DFT results

At the DFT-r2SCAN level, an O atom (bonded to 3 In; 2.98 Å from the defect) at an O vacancy holding one H (charge -1; as H on metal; the missing O was bonded to 3 In; nearest metals In at 2.0 Å, In at 2.6 Å, In at 2.9 Å, Zn at 3.1 Å and In at 3.6 Å) in amorphous InGaZnO4 of low density (4.75 g/cm³) (remark: not checked against measurements; a learned potential made the glass; metals trap two of the electrons, and in HSE06 such forms are almost never as stable as charge +1; without the cell's charged background, about 0.2 eV higher per unit of positive charge; with the core hole its sign may differ) shows an initial-state O 1s binding-energy shift (relative to its element's mean in the defect-free film) of 0.09 eV and an initial-state O 1s binding-energy shift (relative to the same atom without the defect) of 0.16 eV.